{"formula": "RuNi5Cu2", "sg": "No. 71", "xc": "SevenNet-l3i5 (machine-learned potential)", "formation energy [eV per atom]": 0.08}
{"formula": "MgIn2", "sg": "C2/c", "case": "Cd substituting for Mg, 1 in 8", "xc": "PBEsol", "density of states within about 0.4 eV of the Fermi level [states/eV per atom]": 0.401}
{"formula": "LiLa2FeO6", "sg": "No. 148", "case": "Rh(Fe), sublattice concentration 1/4", "xc": "mBEEF", "remark": "not the ground state", "net spin moment of the cell [μB]": 11, "largest spin moment on one atom [μB]": 2.442}
{"formula": "Sr2Ru3O8", "sg": "No. 12", "xc": "r2SCAN", "calculated band gap [eV]": 0.00}
{"formula": "ordered Mg0.8Cd0.2Te", "sg": "No. 160", "case": "V(Te)⁰ (site 1 of 5), supercell of 30 atoms", "xc": "PBEsol", "calculated widest gap near the Fermi level [eV]": 1.368, "calculated gap between filled and empty levels [eV]": 1.368}
{"formula": "Mo3ReS4Se4", "sg": "No. 156", "case": "Te(Se) (site 3 of 4), sublattice concentration 1/12", "xc": "optB88-vdW", "remark": "doubtful: it includes the strain energy of another functional's geometry", "substitution energy [eV]": 0.90}
{"formula": "B5As3Sb2", "sg": "C2", "xc": "r2SCAN", "lattice constant a [Å]": 11.09, "lattice constant b [Å]": 4.971, "lattice constant c [Å]": 7.846, "density [g/cm³]": 5.655, "mean distance to the nearest neighbour [Å]": 2.113, "β of the conventional cell [°]": 134.8}
{"formula": "ordered Ga0.25Al0.75As0.5Sb0.5", "sg": "No. 115", "case": "Ga(i)⁰, relative to the pure elements, supercell of 32 atoms", "xc": "LDA", "remark": "doubtful: it includes the strain energy of another functional's geometry", "formation energy [eV]": 1.82}
{"formula": "AgInHfS3", "sg": "Cmcm", "case": "(110) surface, 10.5 Å film", "xc": "HSE06", "calculated smallest direct gap [eV]": 1.491}
{"formula": "MoAl4", "sg": "I4/m", "case": "(100) surface, 6.5 Å film", "xc": "LDA", "remark": "doubtful: it includes the strain energy of another functional's geometry", "surface energy [J/m²]": 2.04}
{"formula": "ordered Sn0.5Ge0.25Si0.25", "sg": "No. 122", "case": "Si(Ge)⁰, relative to the pure elements, supercell of 32 atoms", "xc": "PET-OMAD-S (machine-learned potential)", "formation energy [eV]": 0.22}
{"formula": "K2NaCrF6", "sg": "Fm-3m", "xc": "PBEsol+DMFT", "largest lasting moment of a d shell in the paramagnet [μB]": 2.924, "largest instantaneous moment of a d shell [μB]": 3.007}